DFT results

Crystal, Case, Method, Shortest H–Mo bond length between adsorbate and surface [angstrom]
hydrogen adatom on iodine-precovered molybdenum (321) (6.3 × 10¹⁴ I atoms/cm²), cell cross-section 1.11 nm^2, rev-vdW-DF2, 1.85